First-principles data

Within r2SCAN+U, MoTeO6 (P21/c) is found to have an E$_{form}$ of -1.45 eV atom⁻¹.

Within r²SCAN, NiAl$_{2}$S$_{3}$ (Cmc2$_{1}$, orthorhombic) is found to have an E$_{form}$ of -0.85 eV atom⁻¹.

Within HSE06, Sr$_{12}$BiTa$_{7}$O$_{32}$ (P1, triclinic) is found to have an E$_{form}$ of -2.91 eV atom⁻¹.

Cu$_{2}$Ti$_{3}$O$_{7}$ (P$\bar{1}$, triclinic) was studied in r²SCAN, where its E$_{form}$ equals -2.59 eV atom⁻¹.

Within r²SCAN, Sc$_{2}$Ti$_{6}$N$_{7}$ (Fm$\bar{3}$m, cubic) is found to have an E$_{form}$ of -1.91 eV atom⁻¹.

Within r2SCAN+rVV10, GaAl$_{4}$As$_{5}$ (P2$_{1}$, monoclinic) is found to have an E$_{form}$ of -0.56 eV atom⁻¹.

Within r²SCAN, CoPtN (P4/mmm, tetragonal) is found to have an E$_{form}$ of 0.55 eV atom⁻¹.

Mg$_{8}$Hg$_{7}$RhTe$_{16}$ (R3m, rhombohedral) was studied in r2SCAN+rVV10, where its E$_{form}$ equals -0.54 eV atom⁻¹.

BaHfN2 (Pna21) was studied in r²SCAN, where its E$_{form}$ equals -1.54 eV atom⁻¹.

Within r2SCANh, ThGe (Fm$\bar{3}$m, cubic) is found to have an E$_{form}$ of -0.97 eV atom⁻¹.

Mg$_{4}$CdS$_{5}$ (I4/m, tetragonal) was studied in r²SCAN, where its E$_{form}$ equals -1.47 eV atom⁻¹.

Within HSEsol, BaTiO$_{3}$ (P$\bar{1}$, triclinic) is found to have an E$_{form}$ of -3.25 eV atom⁻¹. Experiment gives BaTiO3 (P4mm) a formation enthalpy of -1647 kJ/mol, or -3.414 eV/atom (298 K).